{"formula": "N on O's site in amorphous In-Ga-Zn oxide (In:Ga:Zn = 2:2:1)", "case": "at an O site originally bonded to Ga at 1.86 Å, In at 2.09 Å, In at 2.23 Å, Fermi level at the conduction band minimum, against ½N2 and ½O2", "xc": "r2SCAN", "remark": "a learned potential made the glass; not checked against measurements, and a related check on crystals missed; a single hole may be bound too weakly; one site in one model", "formation energy (charge 0) [eV]": 4.45}
{"formula": "substitutional fluorine impurity (F_O) in amorphous In-Ga-Zn-O of composition In:Ga:Zn = 1:3:2", "case": "averaged over sites, EF = CBM, ½F2 and ½O2 references", "xc": "DD-PBE0", "remark": "a learned potential made the glass; not checked against measurements; some of its traps are shallow in r2SCAN, and may ionise in a larger cell", "formation energy (charge -1) [eV]": 0.03}
{"formula": "Ir(C2H4)2Cp adsorbed on Ir(111)", "xc": "RPBE//rev-vdW-DF2", "remark": "the same calculation in rev-vdW-DF2 missed its lab check", "formation energy (against Ir(C2H4)2Cp(g)) [eV]": 0.33, "formation energy (against Ir(s), CH4(g) and H2(g)) [eV]": 12.02}
{"formula": "CHOH adsorbed on Cu(111)", "xc": "RPBE//rev-vdW-DF2", "remark": "the same calculation in rev-vdW-DF2 missed its lab check", "formation energy (against CH4(g), H2O(g) and H2(g)) [eV]": 3.11}
{"formula": "substitutional chlorine impurity (Cl_O) in amorphous In-Ga-Zn-O of composition In:Ga:Zn = 5:1:3", "case": "oxygen position formerly bound to gallium (1.88 Å) and indium (2.16, 2.18, 2.23 Å), electron chemical potential at the CBM, atomic references ½Cl2 and ½O2", "xc": "r2SCAN", "remark": "a learned potential made the glass; not checked against measurements; one site in one model", "formation energy (charge +1) [eV]": 2.40}
{"formula": "amorphous indium zinc oxide (In:Zn = 1:3 in atomic ratio) with interstitial oxygen", "case": "at a site where it rests at charge 0 as a peroxide ion, with O bonded to Zn at 2.08 Å, In at 2.27 Å, and O bonded to Zn at 2.02 Å, Zn at 2.02 Å, Zn at 2.05 Å, Fermi level at the conduction band minimum, against ½O2", "xc": "HSE06", "remark": "a learned potential made the glass; not checked against measurements, and a related check on crystals missed; a single hole may be bound too weakly; one site in one model; includes a lasting rearrangement of the glass", "formation energy (charge -1) [eV]": 0.92}
{"formula": "atomic O adsorbed on Al-terminated RuAl(100) precovered with 20.5 O per nm²", "case": "in-plane cell area 1.07 nm²", "xc": "r2SCAN+rVV10//rev-vdW-DF2", "remark": "the same calculation in rev-vdW-DF2 missed its lab check on clean surfaces; the surface itself rearranges; an adsorbed state may be short-lived; the layer has a lower arrangement that the search missed; may include a further rebuilding of the surface", "formation energy (against H2O(g) and H2(g)) [eV]": -1.73, "change in adsorption energy from the clean surface (positive if weaker) [eV]": -0.78}
{"formula": "interstitial H at the interfaces of SiO2 on both polar surfaces of GaN", "case": "3.6 Å into the amorphous SiO2 from interface 2, the N face, (000-1), of GaN against SiO2, bonded to 1 O at charge +1, bonded to 1 Ga at charge -1, Fermi level at the VBM of GaN, against H2 molecules", "xc": "HISS", "remark": "one site in one model; not checked against measurements", "formation energy (charge +1) [eV]": -3.24}
{"formula": "amorphous indium gallium oxide (In:Ga = 2:1 in atomic ratio) with interstitial fluorine", "case": "site of a threefold-coordinated fluoride anion at charge -1, F–In distances of 2.21, 2.22 and 2.65 Å, Fermi energy at the conduction band edge, with respect to ½F2", "xc": "HISS", "remark": "a learned potential made the glass; not checked against measurements; one site in one model; includes a lasting rearrangement of the glass", "formation energy (charge -1) [eV]": -3.84}
{"formula": "IrAl(110) slab with Al/Ir termination carrying adsorbed Al(acac)(CH3)", "case": "acac: acetylacetonate", "xc": "RPBE//rev-vdW-DF2", "remark": "the same calculation in rev-vdW-DF2 missed its lab check", "formation energy (against Al(s), CH4(g), H2O(g) and H2(g)) [eV]": 4.75}
{"formula": "amorphous indium zinc oxide (In:Zn = 5:1 in atomic ratio) with interstitial oxygen", "case": "EF = Ec, μ = ½E(O2), O_a–O_b peroxo species when q = 0, r(O_a–In) = 2.11, 2.17 Å, r(O_b–In) = 2.12, 2.16 Å", "xc": "DD-PBE0", "remark": "a learned potential made the glass; not checked against measurements, and a related check on crystals missed; one site in one model", "formation energy (charge 0) [eV]": 0.78}
{"formula": "an interstitial H2 molecule in amorphous In-Ga-Zn oxide (In:Ga:Zn = 3:2:1)", "case": "mean over sites beside voids, Fermi level at the conduction band minimum, against H2 gas", "xc": "HSE06 (relaxed in HSE06)", "remark": "a learned potential made the glass; not checked against measurements", "formation energy (charge 0, where H2 stays whole) [eV]": 0.29}
{"formula": "SiH3SiH2 on O/Ru(0001) at an O precoverage of 11.8 atoms/nm²", "case": "in-plane cell area 1.02 nm²", "xc": "rev-vdW-DF2", "remark": "this method missed its lab check on clean surfaces", "formation energy (against SiH4(g) and H2(g)) [eV]": -0.97}
{"formula": "substitutional fluorine impurity (F_O) in amorphous In-Ga-Zn-O of composition In:Ga:Zn = 3:1:2", "case": "former O site (4 × In, originally 2.10, 2.18, 2.21, 2.27 Å), EF at CB edge, vs. 1/2 F2 and 1/2 O2", "xc": "DD-PBE0", "remark": "a learned potential made the glass; not checked against measurements; one site in one model; includes a lasting rearrangement of the glass", "formation energy (charge -1) [eV]": 1.17}
{"formula": "CN adsorbate on a Mo/Si-terminated (110) slab of tetragonal MoSi2", "xc": "RPBE//rev-vdW-DF2", "remark": "the same calculation in rev-vdW-DF2 missed its lab check", "formation energy (against CH4(g), NH3(g) and H2(g)) [eV]": 2.81}
{"formula": "AlH adsorbed on Al-terminated Al3Ti(110)", "xc": "r2SCAN+rVV10//rev-vdW-DF2", "remark": "the same calculation in rev-vdW-DF2 missed its lab check", "formation energy (against Al(s) and H2(g)) [eV]": -0.17}